When a C dangling bond (backed by three C) near the SiO2/diamond(111) interface (0.7 Å into the diamond from interface 1, total charge 0, reaction: C• + H2 → C-H + H) is calculated with r²SCAN (remark: one path at one site in one model; not checked against measurements), the forward barrier is 0.55 eV, the reverse barrier is 0.45 eV and the reaction energy (final less initial state) is 0.10 eV.